Computed values

With an independent-particle absorption spectrum with spin-orbit coupling (PBE, with HSE06's shift), we obtain for Ag2MgF4 [#139] (gap: HSE06, wavelength: 589, thickness: 500) a calculated absorption onset relative to the band gap with spin–orbit coupling of 0.78 eV, a spread of the absorption onset energy E_onset between polarisations (with SOC) of 0.08 eV, an absorption coefficient at 589 nm with SOC of 0.00 per μm, a maximum theoretical photovoltaic efficiency of a 500 nm thick absorber layer including spin-orbit coupling of 0.3 %, an index of refraction at λ = 589 nm with spin–orbit interaction of 1.69 and an optical birefringence at λ = 589 nm with spin-orbit interaction of 0.030.